Crystal & System & Theory & Remark & Result \\
\hline
reaction Ru(C6H6)(chd)* → Ru(cyclo[CH2CHCHCHCHCH])(C6H6)* + H* on Ru(10-15) precovered with 5.9 NH per nm² & 1.69 nm² cell, chd: 1,3-cyclohexadiene & harmonic transition-state theory on optB88-vdW//rev-vdW-DF2 & the same calculation in rev-vdW-DF2 missed its lab check on clean surfaces' barriers; the layer rearranges into a higher form than its reference, and a lower one may exist; the barrier may be far too high, as the path may not begin at the reactant's lowest pose; the search may have missed a lower arrangement of the layer; DFT didn't follow the whole path; may be too fast, as any rise to the separated fragments isn't counted & log10 of the rate constant of the forward reaction in s⁻¹ at 200 °C 1.7; log10 of the rate constant of the forward reaction in s⁻¹ at 300 °C 3.6; log10 of the rate constant of the forward reaction in s⁻¹ at 400 °C 4.9 \\
scission of surface-bound OCCH$_{2}$CC(O)O into surface-bound CH$_{2}$CC(O)O and CO on Ir(100) & - & harmonic transition-state theory on r2SCAN+rVV10//rev-vdW-DF2 & the same calculation in rev-vdW-DF2 missed its lab check on barriers & log10 of the rate constant of the forward reaction in s⁻¹ at 200 °C 5.8; log10 of the rate constant of the forward reaction in s⁻¹ at 300 °C 7.2; log10 of the rate constant of the forward reaction in s⁻¹ at 400 °C 8.2; common logarithm of the rate constant of the back reaction in s⁻¹ per site, at 300 °C and unit coverages -2.2 \\